We ran hybrid DFT (HSE06) on CaLa2SnO6 (P2_1/c, No. 14) and found that its calculated minimum vertical gap between the valence and conduction bands is 6.17 eV. We ran r2SCAN+rVV10 on NaCu2GeSe4 (I-42m) and found that its E_form is -0.45 eV/atom. When SrHgS2 (Pnma, No. 62) is calculated with DFT (r2SCAN), the net magnetic moment μ is 0.00 μB/atom. When MgTi6Ru7 (R-3) is calculated with DFT (r2SCAN), the mean formation energy of a set of vacancies is 3.05 eV. When Co2Ge3SbO12 (Cmm2, No. 35) is calculated with r2SCAN+U, the net magnetic moment μ is 0.00 μB/atom. When Cu3Sn (P6_3/mmc, No. 194) is calculated with r2SCAN+rVV10, the net magnetic moment μ is 0.00 μB/atom. When VTc2Ga(311) (Fm-3m, No. 225) is calculated with r2SCAN+rVV10, the vacuum work function is 4.55 eV. When CoNi4Sb4Te (Cmcm) is calculated with DFT (r2SCAN), the largest atomic magnetic moment is 1.45 Bohr magnetons, the μ_0M_s is 0.00 T, the absolute value of the spin polarization at EF is 0.00 % and the ferromagnetic stabilization energy relative to the lowest competing magnetic order is -13 meV per magnetic atom. When HfPt5Bi2 (I4/mmm) is calculated with DFT (r2SCAN), the E_form is -0.53 eV/atom. We ran DFT (r2SCAN) on PtHgCd (P-62m) and found that its atomic volume is 18.7 Å^3/atom. When NaLiTe (Pnma, No. 62) is calculated with hybrid DFT (HSE06), the calculated bandgap energy is 3.18 eV. When CaCdGe2N4 (I-4, No. 82) is calculated with DFT (r2SCAN), the calculated minimum vertical gap between the valence and conduction bands is 1.87 eV. When chalcopyrite silver aluminum sulfide(101) is calculated with r2SCAN+rVV10, the surface energy per unit area is 0.68 J m-2. When VP2O6 (C2/c) is calculated with r2SCAN+U, the bulk modulus is 67 GPa. When Ti3W2PtB8 (Pmmm, No. 47) is calculated with DFT (r2SCAN), the bulk modulus is 289 GPa. We ran DFT (r2SCAN) on Hf4Au2Zn (Cmmm, No. 65) and found that its net magnetic moment μ is 0.00 μB/atom.